Computed values

Within r2SCAN+rVV10, Pb2 Po1 S1 (R-3m) is found to have a shear modulus of 27 GPa and a Young's modulus of 69 GPa.
Within r2SCAN+rVV10, H4 La4 O14 Tc3 (C2) is found to have a shear modulus of 53 GPa and a Young's modulus of 138 GPa.
Within r2SCAN, Cu4 Mn3 Si1 (P-6m2) is found to have a shear modulus of 50 GPa and a Young's modulus of 131 GPa.
B6 Nb2 Si1 V9 (P4/mcc) was studied in r2SCAN, where its shear modulus equals 180 GPa and its Young's modulus equals 432 GPa.
Within r2SCAN+U, Co1 O14 S2 Te2 Y2 (P-1) is found to have a shear modulus of 29 GPa and a Young's modulus of 73 GPa.
Cd2 Mg4 Pb3 (Immm) was studied in r2SCAN, where its shear modulus equals 19 GPa and its Young's modulus equals 49 GPa.
Mn2 Nb1 (P63/mmc) was studied in r2SCAN, where its shear modulus equals 100 GPa and its Young's modulus equals 232 GPa.
rock-salt LaO (Fm-3m) (no spin) was studied in r2SCAN, where its shear modulus equals 65.9 GPa and its Young's modulus equals 170 GPa.
Mg1 Sr1 Te2 (P-3m1) was studied in r2SCAN+rVV10, where its shear modulus equals 25 GPa and its Young's modulus equals 63 GPa.
Within r2SCAN+U, 4H-BaMnO2 is found to have a shear modulus of 33 GPa and a Young's modulus of 86 GPa.
TaV4N5 (P-6m2) was studied in r2SCAN, where its shear modulus equals 265 GPa and its Young's modulus equals 636 GPa.
Ba1 O7 Ru2 (Ama2) was studied in r2SCAN, where its shear modulus equals 25 GPa and its Young's modulus equals 65 GPa.
Se1 V1 (R-3m) was studied in r2SCAN+rVV10, where its shear modulus equals 53 GPa and its Young's modulus equals 132 GPa.
TaRhCu (Imm2) was studied in r2SCAN, where its shear modulus equals 76 GPa and its Young's modulus equals 206 GPa.
Nb1 O4 Zr1 (I41md) was studied in r2SCAN, where its shear modulus equals 85 GPa and its Young's modulus equals 226 GPa.
Bi9 Ca1 Li25 (P63/mcm) was studied in r2SCAN+rVV10, where its shear modulus equals 21.2 GPa and its Young's modulus equals 50 GPa.